First-principles data

Rh2ZrAl [I4/mmm, No. 139] by DFT-r2SCAN -> heat of formation -1.04 eV atom⁻¹
C3H12BN [P2_1/c, No. 14] by r2SCAN+rVV10 -> conduction-band density-of-states effective mass 2.2 m0, conduction-band effective DOS at 300 K 8e+19 per cm³, energy separation to the next conduction band 0.06 eV, hole effective mass 13 m0, density of states effective mass of holes 12 m0, effective density of states in the valence band at 300 K 1e+21 per cm³